DFT results

| compound | case | method | remark | energy of the segregated solute minus that of the solute on a substitutional site in bulk RuAl [eV] |
|---|---|---|---|---|
| S substituting for Ru at the Σ5 (210)[001] symmetric tilt grain boundary in CsCl-type RuAl | substituting for Ru 2.1 Å from the boundary plane, one solute atom per 1.19 nm² | r²SCAN | not checked against measurements | -0.63 |